Simulation summary

Ba4CuPdSi6 (No. 42) by PBEsol → cell volume per atom 25 Å3/atom
ErAl2 (No. 227) by PBEsol (remark: doubtful) → density of states within about 0.2 eV of the Fermi energy 2.434 states/eV per atom